## SiH2OC(CH3)(CHC(CH3)(O))* → acac* + SiH2* on Mo(321), acac: acetylacetonate
optB88-vdW//rev-vdW-DF2 results
remark: not checked against measurements
reaction energy E_rxn, non-interacting separate adsorbates: -0.63 eV

## the reaction NH2* → NH* + H* on Ru(10-11)
optB88-vdW//rev-vdW-DF2 results
remark: not checked against measurements
reaction energy E_rxn, non-interacting separate adsorbates: -0.54 eV

## EtCpH* → EtCp* + H* on the Ir(211) surface, EtCpH: 1-ethylcyclopentadiene
r²SCAN+rVV10//rev-vdW-DF2 results
remark: not checked against measurements
reaction energy E_rxn, non-interacting separate adsorbates: -0.39 eV

## scission of surface-bound CCHCHCCHC into surface-bound CCHCHC and CHC on Rh(111)
optB88-vdW//rev-vdW-DF2 results
remark: not checked against measurements
reaction energy E_rxn, non-interacting separate adsorbates: 0.33 eV

## vitreous SiO2, reaction Si-O + NH3 → Si-NH2 + H-O of one molecule with one Si-O bond, at one 1.65 Å bond selected for low transition-state and product energies, attacked Si coordinated by 4 O, leaving O by 2 Si, Si–O–Si angle 157°
PBE0-D3(BJ) on r²SCAN+rVV10 geometries results
remark: the same calculation in r2SCAN+rVV10 missed its lab check on reaction energies; a learned potential made the glass
overall reaction energy from the free gas molecule and guest-free glass to the product (negative if downhill): -0.32 eV

## surface reaction WCl5(ads) + AlH3(ads) → AlH3Cl(ads) + WCl4(ads) on W(110)
optB88-vdW//rev-vdW-DF2 results
remark: this method puts whole depositions too far uphill
reaction energy E_rxn, non-interacting separate adsorbates: -0.86 eV

## surface reaction CH3C(CH3)(O)N_ads → CH3C(CH3)O_ads + N_ads on single-crystal Cu(111)
optB88-vdW//rev-vdW-DF2 results
remark: not checked against measurements
reaction energy E_rxn, non-interacting separate adsorbates: 0.72 eV